Calculated properties

## amorphous indium-gallium oxide (1:5 In:Ga), O atom (bonded to 3 Ga; 2.66 Å from the defect) at interstitial H (charge -1; as H on metal; nearest metals Ga at 1.6 Å, Ga at 2.3 Å, Ga at 2.4 Å, Ga at 2.9 Å and In at 3.2 Å)
r2SCAN meta-GGA results
remark: such values missed their lab check; a learned potential made the glass; usually not the lowest form at this charge
quadrupole coupling C_Q of ¹⁷O: 7.19 MHz
field-gradient asymmetry η: 0.33

## amorphous indium-zinc oxide (1:2 In:Zn), O atom (bonded to 4 Zn; 3.92 Å from the defect) at interstitial H (charge +1; as a hydroxyl; nearest metals Zn at 2.3 Å, Zn at 2.5 Å, Zn at 2.5 Å, In at 2.6 Å and Zn at 2.7 Å)
LAK on r²SCAN geometries results
remark: such values missed their lab check; a learned potential made the glass
quadrupole coupling C_Q of ¹⁷O: 1.18 MHz

## amorphous indium-zinc oxide (2:1 In:Zn), O atom (bonded to 3 In and 1 Zn; 3.52 Å from the defect) at an O vacancy (charge 0; the missing O was bonded to 3 In; nearest metals In at 1.6 Å, In at 2.0 Å, In at 2.1 Å, Zn at 3.6 Å and Zn at 3.6 Å)
LAK on r²SCAN geometries results
remark: such values missed their lab check; a learned potential made the glass
quadrupole coupling C_Q of ¹⁷O: 3.00 MHz

## amorphous gallium-zinc oxide (2:1 Ga:Zn), O atom (bonded to 2 Ga and 1 Zn at 1.83 to 1.96 Å), sample 5, generated by quenching, no defect introduced
LAK on r²SCAN geometries results
remark: such values missed their lab check; a learned potential made the glass
quadrupole coupling C_Q of ¹⁷O: 4.84 MHz

## amorphous In-Ga-Zn oxide (In:Ga:Zn = 4:1:1), O atom (bonded to 2 In, 1 Ga and 1 Zn; 3.03 Å from the defect) at interstitial H (charge -1; as H on metal; nearest metals In at 1.8 Å, In at 2.1 Å, Zn at 3.0 Å, In at 3.1 Å and In at 3.4 Å)
HSE06 on r²SCAN geometries results
remark: such values missed their lab check; a learned potential made the glass; usually not the lowest form at this charge
quadrupole coupling C_Q of ¹⁷O: 3.70 MHz

## amorphous indium-zinc oxide (1:5 In:Zn), O atom (bonded to 4 Zn; 3.62 Å from the defect) at an O vacancy holding two H (charge 0; as two H on metals; the missing O was bonded to 4 Zn; nearest metals Zn at 1.9 Å, Zn at 1.9 Å, Zn at 2.3 Å, Zn at 2.4 Å and Zn at 3.1 Å)
r2SCAN meta-GGA results
remark: such values missed their lab check; a learned potential made the glass; the sign means little, as η is near 1
quadrupole coupling C_Q of ¹⁷O: 1.36 MHz
field-gradient asymmetry η: 0.95

## amorphous In-Ga-Zn oxide (In:Ga:Zn = 3:2:1), O atom (bonded to 4 In; 2.63 Å from the defect) at an O vacancy (charge 0; the missing O was bonded to 4 In; nearest metals In at 1.7 Å, In at 2.1 Å, In at 2.1 Å, In at 2.3 Å and Ga at 3.3 Å)
r2SCAN meta-GGA results
remark: such values missed their lab check; a learned potential made the glass
quadrupole coupling C_Q of ¹⁷O: 2.55 MHz
field-gradient asymmetry η: 0.41

## amorphous indium-zinc oxide (1:1 In:Zn), O atom (bonded to 2 In and 2 Zn at 2.05 to 2.19 Å), sample 7, generated by quenching, no defect introduced
LAK on r²SCAN geometries results
remark: such values missed their lab check; a learned potential made the glass
quadrupole coupling C_Q of ¹⁷O: -1.05 MHz

## amorphous indium-gallium oxide (2:1 In:Ga), O atom (bonded to 3 In; 2.95 Å from the defect) at an O vacancy holding one H (charge +1; as H on metal; the missing O was bonded to 2 In and 1 Ga; nearest metals Ga at 1.9 Å, In at 2.1 Å, In at 2.7 Å, In at 3.3 Å and In at 3.5 Å)
LAK on r²SCAN geometries results
remark: such values missed their lab check; a learned potential made the glass
quadrupole coupling C_Q of ¹⁷O: 5.32 MHz

## amorphous InGaZnO_x (In/Ga/Zn molar ratio 1/2/1), O atom (neighbours Ga at 1.94 Å (which has 5 O), Ga at 1.98 Å (5 O), Zn at 1.99 Å (4 O), Zn at 2.48 Å (4 O); 2.53 Å from the defect) at an O vacancy (charge 0; the missing O was bonded to 1 In and 2 Zn; nearest metals Zn at 1.6 Å, In at 1.6 Å, Zn at 1.9 Å, Ga at 3.4 Å and Ga at 3.6 Å)
LAK on r²SCAN geometries results
remark: such values missed their lab check; a learned potential made the glass
quadrupole coupling C_Q of ¹⁷O: 5.06 MHz
field-gradient asymmetry η: 0.43

## amorphous gallium-zinc oxide (1:1 Ga:Zn), O atom (bonded to 2 Ga and 1 Zn; 2.88 Å from the defect) at an O vacancy holding one H (charge +1; as H on metal; the missing O was bonded to 1 Ga and 2 Zn; nearest metals Zn at 1.7 Å, Zn at 2.0 Å, Ga at 2.9 Å, Ga at 3.0 Å and Ga at 3.4 Å)
LAK on r²SCAN geometries results
remark: such values missed their lab check; a learned potential made the glass
quadrupole coupling C_Q of ¹⁷O: -4.35 MHz

## amorphous Ga2O3, O atom (bonded to 3 Ga; 2.64 Å from the defect) at an O vacancy holding two H (charge 0; as two H on metals; the missing O was bonded to 3 Ga; nearest metals Ga at 1.7 Å, Ga at 2.1 Å, Ga at 2.9 Å, Ga at 3.2 Å and Ga at 3.5 Å)
HSE06 on r²SCAN geometries results
remark: such values missed their lab check; a learned potential made the glass
quadrupole coupling C_Q of ¹⁷O: 6.12 MHz

## amorphous indium-zinc oxide (5:1 In:Zn), O atom (bonded to 4 In at 2.18 to 2.31 Å), sample 4, generated by quenching, no defect introduced
r²SCAN with semicore states results
remark: such values missed their lab check; a learned potential made the glass
quadrupole coupling C_Q of ¹⁷O: -0.95 MHz

## amorphous indium-zinc oxide (1:3 In:Zn), O atom (of a hydroxyl; neighbours Zn at 2.03 Å (which has 5 O), Zn at 2.19 Å (3 O), Zn at 2.19 Å (5 O); H at 0.977 Å; 0.98 Å from the defect) at interstitial H (charge -1; as a hydroxyl; nearest metals Zn at 2.5 Å, Zn at 2.6 Å, Zn at 2.7 Å, Zn at 2.7 Å and Zn at 2.8 Å)
HSE06 on r²SCAN geometries results
remark: such values missed their lab check; a learned potential made the glass; it may ionize in a larger cell; metals trap two of the electrons, and in HSE06 such forms are almost never as stable as charge +1; includes a lasting rearrangement of the glass
quadrupole coupling C_Q of ¹⁷O: -5.59 MHz
field-gradient asymmetry η: 0.63

## amorphous In-Ga-Zn oxide (In:Ga:Zn = 3:1:2), O atom (bonded to 2 In and 1 Ga; 3.63 Å from the defect) at interstitial H (charge -1; as a hydroxyl; nearest metals In at 2.5 Å, In at 2.6 Å, Zn at 2.6 Å, Zn at 2.7 Å and Zn at 2.7 Å)
r2SCAN meta-GGA results
remark: such values missed their lab check; a learned potential made the glass; metals trap two of the electrons, and in HSE06 such forms are almost never as stable as charge +1; includes a lasting rearrangement of the glass
quadrupole coupling C_Q of ¹⁷O: 4.99 MHz
field-gradient asymmetry η: 0.62

## amorphous InGaZnO_x (In/Ga/Zn molar ratio 1/3/2), O atom (bonded to 1 In, 1 Ga and 2 Zn at 1.95 to 2.13 Å), sample 8, generated by quenching, no defect introduced
LAK on r²SCAN geometries results
remark: such values missed their lab check; a learned potential made the glass
quadrupole coupling C_Q of ¹⁷O: 2.55 MHz

## amorphous InGaZnO4 of low density (5.53 g/cm³), O atom (bonded to 3 In; 2.94 Å from the defect) at an O vacancy with one H 3.2 Å away (charge -1; as H on metal; the missing O was bonded to 3 In and 1 Ga; the metals nearest to the vacant site are Zn at 1.4 Å, In at 1.8 Å, In at 2.3 Å, Ga at 3.0 Å and Ga at 3.5 Å)
HSE06 on r²SCAN geometries results
remark: such values missed their lab check; a learned potential made the glass; metals trap two of the electrons, and in HSE06 such forms are almost never as stable as charge +1; includes a lasting rearrangement of the glass
quadrupole coupling C_Q of ¹⁷O: 5.35 MHz

## amorphous gallium-zinc oxide (1:2 Ga:Zn), O atom (bonded to 4 Zn; 3.11 Å from the defect) at an O vacancy (charge +2; the missing O was bonded to 2 Ga and 2 Zn; nearest metals Zn at 2.1 Å, Ga at 2.2 Å, Ga at 2.5 Å, Zn at 2.6 Å and Zn at 3.1 Å)
LAK on r²SCAN geometries results
remark: such values missed their lab check; a learned potential made the glass; includes a lasting rearrangement of the glass
quadrupole coupling C_Q of ¹⁷O: 1.82 MHz

## amorphous indium-gallium oxide (1:2 In:Ga), O atom (bonded to 1 In and 2 Ga at 1.84 to 2.13 Å), sample 5, generated by quenching, no defect introduced
r²SCAN with semicore states results
remark: such values missed their lab check; a learned potential made the glass
quadrupole coupling C_Q of ¹⁷O: 5.45 MHz

## amorphous gallium-zinc oxide (1:5 Ga:Zn), O atom (bonded to 1 Ga and 2 Zn; to 1 Ga and 3 Zn without the defect; 3.37 Å from the defect) at an O vacancy (charge +2; the missing O was bonded to 4 Zn; nearest metals Zn at 2.0 Å, Zn at 2.2 Å, Zn at 2.6 Å, Zn at 2.9 Å and Zn at 3.3 Å)
LAK on r²SCAN geometries results
remark: such values missed their lab check; a learned potential made the glass; the sign means little, as η is near 1
quadrupole coupling C_Q of ¹⁷O: 4.46 MHz

## amorphous gallium-zinc oxide (5:1 Ga:Zn), O atom (of a hydroxyl; neighbours Ga at 2.01 Å (which has 5 O), Ga at 2.11 Å (5 O), Zn at 2.19 Å (4 O); H at 0.967 Å; 0.97 Å from the defect) at interstitial H (charge -1; as a hydroxyl; nearest metals Ga at 2.5 Å, Zn at 2.6 Å, Ga at 2.7 Å, Zn at 2.8 Å and Ga at 3.0 Å)
HSE06 on r²SCAN geometries results
remark: such values missed their lab check; a learned potential made the glass; metals trap two of the electrons
quadrupole coupling C_Q of ¹⁷O: -6.41 MHz
field-gradient asymmetry η: 0.28

## amorphous InGaZnO_x (In/Ga/Zn molar ratio 2/3/1), O atom (bonded to 2 In, 1 Ga and 1 Zn; 3.55 Å from the defect) at an O vacancy (charge +2; the missing O was bonded to 2 In, 1 Ga and 1 Zn; nearest metals In at 2.0 Å, Zn at 2.0 Å, In at 2.4 Å, Ga at 2.6 Å and Ga at 3.6 Å)
HSE06 on r²SCAN geometries results
remark: such values missed their lab check; a learned potential made the glass
quadrupole coupling C_Q of ¹⁷O: 3.27 MHz

## amorphous InGaZnO_x (In/Ga/Zn molar ratio 1/4/1), O atom (bonded to 1 In, 2 Ga and 1 Zn at 1.87 to 2.18 Å), sample 7, generated by quenching, no defect introduced
LAK on r²SCAN geometries results
remark: such values missed their lab check; a learned potential made the glass
quadrupole coupling C_Q of ¹⁷O: -2.06 MHz

## amorphous InGaZnO_x (In/Ga/Zn molar ratio 2/1/2), O atom (bonded to 1 In, 1 Ga and 2 Zn; 3.75 Å from the defect) at an O vacancy (charge 0; the missing O was bonded to 2 In and 1 Zn; nearest metals In at 1.7 Å, In at 1.9 Å, Zn at 2.0 Å, Zn at 2.9 Å and Ga at 3.6 Å)
r2SCAN meta-GGA results
remark: such values missed their lab check; a learned potential made the glass
quadrupole coupling C_Q of ¹⁷O: -1.31 MHz
field-gradient asymmetry η: 0.49

## amorphous InGaZnO_x (In/Ga/Zn molar ratio 2/1/3), O atom (bonded to 1 In and 3 Zn; 2.76 Å from the defect) at an O vacancy holding one H (charge +1; as H on metal; the missing O was bonded to 3 In and 1 Zn; nearest metals In at 2.0 Å, In at 2.1 Å, Zn at 2.5 Å, In at 2.6 Å and Zn at 3.2 Å)
r2SCAN meta-GGA results
remark: such values missed their lab check; a learned potential made the glass
quadrupole coupling C_Q of ¹⁷O: -1.12 MHz
field-gradient asymmetry η: 0.12

## amorphous InGaZnO_x (In/Ga/Zn molar ratio 1/3/6), O atom (bonded to 2 In and 2 Zn; 3.24 Å from the defect) at an O vacancy (charge +2; the missing O was bonded to 3 In and 1 Zn; nearest metals Zn at 2.4 Å, In at 2.4 Å, In at 2.5 Å, In at 2.7 Å and In at 2.9 Å)
r2SCAN meta-GGA results
remark: such values missed their lab check; a learned potential made the glass; includes a lasting rearrangement of the glass
quadrupole coupling C_Q of ¹⁷O: 2.60 MHz
field-gradient asymmetry η: 0.58

## amorphous InGaZnO_x (In/Ga/Zn molar ratio 3/1/1), O atom (bonded to 3 In; 3.56 Å from the defect) at interstitial H (charge +1; as a hydroxyl; nearest metals Zn at 2.3 Å, Zn at 2.5 Å, In at 2.6 Å, In at 2.8 Å and In at 2.8 Å)
r2SCAN meta-GGA results
remark: such values missed their lab check; a learned potential made the glass; includes a lasting rearrangement of the glass
quadrupole coupling C_Q of ¹⁷O: 5.00 MHz
field-gradient asymmetry η: 0.40

## amorphous In-Ga-Zn oxide (In:Ga:Zn = 4:2:3), O atom (bonded to 2 In, 1 Ga and 1 Zn; 3.25 Å from the defect) at an O vacancy with one H 3.7 Å away (charge -1; as H on metal; the missing O was bonded to 1 In, 1 Ga and 2 Zn; the metals nearest to the vacant site are Zn at 1.6 Å, In at 2.0 Å, In at 2.2 Å, Zn at 2.3 Å and Ga at 3.0 Å)
HSE06 on r²SCAN geometries results
remark: such values missed their lab check; a learned potential made the glass; it may ionize in a larger cell; metals trap two of the electrons, and in HSE06 such forms are almost never as stable as charge +1
quadrupole coupling C_Q of ¹⁷O: -2.98 MHz

## amorphous In-Ga-Zn oxide (In:Ga:Zn = 1:1:2), O atom (bonded to 1 In and 3 Zn; to 2 In and 2 Zn without the defect; 2.94 Å from the defect) at interstitial H (charge +1; as a hydroxyl; nearest metals Zn at 2.4 Å, Zn at 2.4 Å, Zn at 2.5 Å, In at 2.7 Å and Zn at 2.8 Å)
r2SCAN meta-GGA results
remark: such values missed their lab check; a learned potential made the glass; includes a lasting rearrangement of the glass
quadrupole coupling C_Q of ¹⁷O: 3.79 MHz
field-gradient asymmetry η: 0.43

## amorphous In-Ga-Zn oxide (In:Ga:Zn = 10:1:1), O atom (bonded to 3 In and 1 Zn; 3.83 Å from the defect) at interstitial H (charge +1; as a hydroxyl; nearest metals In at 2.6 Å, Ga at 2.7 Å, In at 2.7 Å, In at 3.3 Å and In at 3.4 Å)
LAK on r²SCAN geometries results
remark: such values missed their lab check; a learned potential made the glass; includes a lasting rearrangement of the glass
quadrupole coupling C_Q of ¹⁷O: 2.33 MHz

## amorphous InGaZnO_x (In/Ga/Zn molar ratio 2/1/1), O atom (bonded to 2 In, 1 Ga and 1 Zn; 2.79 Å from the defect) at an O vacancy with one H 2.3 Å away (charge -1; as H on metal; the missing O was bonded to 1 In, 1 Ga and 1 Zn; the metals nearest to the vacant site are Ga at 1.6 Å, In at 1.8 Å, Zn at 2.6 Å, Zn at 2.9 Å and Ga at 3.4 Å)
HSE06 on r²SCAN geometries results
remark: such values missed their lab check; a learned potential made the glass; metals trap two of the electrons, and in HSE06 such forms are almost never as stable as charge +1
quadrupole coupling C_Q of ¹⁷O: 2.60 MHz

## amorphous InGaZnO_x (In/Ga/Zn molar ratio 5/1/3), O atom (bonded to 2 In and 2 Zn; to 2 In and 1 Zn without the defect; 3.11 Å from the defect) at an O vacancy holding one H (charge +1; as H on metal; the missing O was bonded to 2 In and 2 Zn; nearest metals In at 1.9 Å, Zn at 2.0 Å, Zn at 2.4 Å, In at 2.6 Å and Ga at 3.5 Å)
HSE06 on r²SCAN geometries results
remark: such values missed their lab check; a learned potential made the glass; the sign means little, as η is near 1
quadrupole coupling C_Q of ¹⁷O: -2.83 MHz